First-principles data

formula, system, functional, remark, result
the aqueous oxidation of the Si-Si bond of SiH3-SiH3 (a cluster model of silicon) by H2O2 with H3O⁺, "3 further explicit waters, etchant at 1 mol/L, its parts already together, one-step oxidation", DLPNO-CCSD(T)/CBS//B3LYP-D4 plus ωB97M-V/SMD solvation, this method missed its lab check, "ΔG‡ (separated-reactant reference), 2 Si-O bonds form while Si-Si and O-O break and 2 H transfer, 25 °C 135.5 kJ/mol"
oxidation of the Si–H bond in the silicon cluster model Si(SiH3)3–H by aqueous HOCl, "etchant conc. 1 M, single-step oxidation, 3 added explicit H₂O", ωB97M-V/SMD//B3LYP-D4, this method missed its lab check, "Gibbs energy of the transition state relative to the separated reactants (Si-O forms, H-O forms, Si-H breaks, O-Cl breaks and H transfer, 25 °C) 142.3 kJ/mol"